OH-terminated amorphous SiO$_{2}$ (4.1 OH nm⁻²), C atom (in C5H5Hf; bonded to H, 2 C and Hf; one of 5 alike) of the adsorbed product of the step O-H* + (O)2Hf(C5H5)(NMe2)* → (O)3Hf(C5H5)* + HNMe2 (earlier: HfCp(NMe2)3 binds at O-H and loses NMe2 as HNMe2, then the grafted group loses NMe2 as HNMe2 to another O-H), adsorption density 0.69 nm⁻²; r2SCAN+rVV10 (remark: one small patch, and a learned potential made the glass; the surface is metastable, as it has a lower form; the product may have lower forms); length of the C–H bond 1.08 Å; shortest C–C bond length 1.41 Å; longest C-C bond distance 1.42 Å; length of the C–Hf bond 2.50 Å; vertical offset Δz from the highest non-H atom of the pre-adsorption surface 2.1 Å